| Formula | Space group | System | Functional | Remark | Result |
|---|---|---|---|---|---|
| Ga3NPSb | P3m1, trigonal | - | r2SCAN meta-GGA | - | volume 19.8 Å³/atom |
| LiYTe2 | P-3m1, trigonal | - | PET-OMat-S (machine-learned potential) | - | elastic constant C44 16.54 GPa; Poisson's ratio (Hill average) 0.225; longitudinal speed of sound in a polycrystal 3.325 km/s; transverse speed of sound in a polycrystal 1.981 km/s; elastic Debye temperature 213.1 K |
| K5InO2S | P4/mmm, tetragonal | - | PBEsol+D3 | - | density of states within about 0.2 eV of the Fermi level 0.286 states/eV per atom |
| CrN2 | P63/mmc, hexagonal | - | DFT (PBEsol) | - | lowest optical phonon at the zone centre (negative if imaginary) 227.6 cm⁻¹ |
| La2YSnN | P4/mmm, tetragonal | - | TM | - | density of states within about 0.2 eV of the Fermi level 0.694 states/eV per atom |
| YAsV2O8 | I-4m2, tetragonal | - | vdW-DF3-opt2 | without LO-TO splitting | highest zone-center phonon frequency 908 cm-1 |
| ScRhIn5 | P4/mmm | - | HSE06 hybrid DFT | - | calculated band gap 0.00 eV |
| AlCu | P6/mmm, hexagonal | ε_[1-100] = +1.2%, uniaxial | AM05 | - | density of states within about 0.2 eV of the Fermi level 0.306 states/eV per atom; energy relative to the unstrained cell 0.750 meV/atom; uniaxial stress, positive in tension 1.520 GPa |